First-principles data

KTi2F7 (Cmmm); PBEsol+DMFT; largest lasting moment of a d shell in the paramagnet: 0.980 μB; largest instantaneous moment of a d shell: 1.206 μB